Computed values

HSE gives Cl1 Y1 [R-3m] a calculated band-gap energy of 0.0 eV.
r²SCAN gives Al5 Ni2 Sc1 [I4/mmm] a calculated band-gap energy of 0.0 eV.
DD-r2SCANH with spin-orbit coupling gives 1T-Lu2CCl2 [P-3m1] a calculated band-gap energy of 2.0 eV.
HSE predicts that H4 Mg1 Sr1 [Cmc21] has a calculated band-gap energy of 3.6 eV.